First-principles data

* α-Al2O3 (R-3c), Hf on Al's site next to La on Al's site, charge +2, spin 1/2, about C1 symmetry, nucleus: O with 4 Al at 1.88 to 2.23 Å and 1 O at 2.08 Å, with the most spin: DD-PBE0 on HSE06 geometries isotropic hyperfine interaction with the oxygen-17 nucleus -66.2 MHz, ¹⁷O anisotropic hfi parameter (A∥ − a)/2 -90.8 MHz, C_Q(¹⁷O) -9.14 MHz, Voronoi atomic spin population ρ 0.550 electrons
* magnesium monoxide (Fm-3m, no. 225), N substituting for O neighboring Ti substituting for Mg, charge -1, spin 1, about C2 symmetry, nucleus: O with 5 Mg at 2.03 to 2.14 Å and 1 Ti at 2.19 Å, 2.19 Å from the atom with the most spin, mean of 2 alike: HSE06 isotropic hyperfine interaction with the oxygen-17 nucleus 0.95 MHz, ¹⁷O anisotropic hfi parameter (A∥ − a)/2 -1.54 MHz, C_Q(¹⁷O) -0.24 MHz, electric field gradient asymmetry parameter 0.25, Voronoi atomic spin population ρ 0.040 electrons, PAW-sphere p spin population of the atom 0.008 electrons
* monoclinic zirconium(IV) oxide (P2_1/c, no. 14), N substituting for O neighboring Sr substituting for Zr, charge +2, spin 1/2, on the O site with 3 Zr at a mean 2.09 Å, about C1 symmetry, nucleus: O with 1 N at 1.34 Å and 3 Zr at 2.29 to 2.61 Å, 1.34 Å from the atom with the most spin: HSE06 isotropic hyperfine interaction with the oxygen-17 nucleus -22.7 MHz, ¹⁷O anisotropic hfi parameter (A∥ − a)/2 -33.2 MHz, C_Q(¹⁷O) -11.4 MHz, electric field gradient asymmetry parameter 0.23, Voronoi atomic spin population ρ 0.175 electrons, s-projected spin magnetization within the atom's PAW sphere 0.003 electrons
* ferroelectric orthorhombic hafnium(IV) oxide, In substituting for Hf, charge -2, spin 1/2, about C1 symmetry, nucleus: O with 2 Hf at 1.97 to 2.06 Å and 1 In at 2.29 Å, 2.29 Å from the atom with the most spin: DD-PBE0 on HSE06 geometries (remark: this charge is never the stable one; the electron may be partly the host's own) isotropic hyperfine interaction with the oxygen-17 nucleus -58.0 MHz, ¹⁷O anisotropic hfi parameter (A∥ − a)/2 -5.54 MHz, C_Q(¹⁷O) 1.72 MHz, Voronoi atomic spin population ρ 0.049 electrons